Calculated properties

HISS gives orthorhombic Si5 Sn1 in Cmc21 a density of states within about 0.4 eV of the Fermi level of 0.009 states/eV per atom.

DFT (PBEsol) predicts that a neutral Mg-on-Y antisite (site 1 of 2) in MgY8S4 in C2/m (26-atom cell) (remark: doubtful: it relaxed to a cell whose proportions differ from the given one's by over 8%) has a density of states within about 0.4 eV of the Fermi level of 0.747 states/eV per atom.

r2SCAN+SOC gives the Al_Ta^{0} defect in tetragonal Al6 Cu1 Ta1 in P4/mmm (32-atom cell) a density of states within about 0.4 eV of the Fermi level of 0.431 states/eV per atom.

r2SCAN meta-GGA predicts that tetragonal Pd9 Pt1 Sn2 in P4/mmm has a density of states within about 0.4 eV of the Fermi level of 0.845 states/eV per atom.

optB88-vdW gives the Pt_Fe defect in tetragonal Fe2 Mn1 Ti3 in P4/mmm (25% Pt) a density of states within about 0.4 eV of the Fermi level of 0.565 states/eV per atom, a net spin moment of the cell of 0.000 μB and a largest spin moment on one atom of 0.000 μB.

HSE06 hybrid DFT predicts that a neutral Mg-on-Cu antisite in Mg7CuO8 in P4/mmm (64-atom cell) has a density of states within about 0.4 eV of the Fermi level of 0.055 states/eV per atom.

DFT-LDA gives the Au_Pt defect (next to 8 Nb and 4 Pt) in monoclinic Nb2 Pt3 in C2/m (1 in 21) a density of states within about 0.4 eV of the Fermi level of 0.645 states/eV per atom.

DFT (PBEsol) predicts that the Ta_Nb^{0} defect in rhombohedral ordered Ta0.5Nb0.5C in R-3m (32-atom cell) has a density of states within about 0.4 eV of the Fermi level of 0.333 states/eV per atom.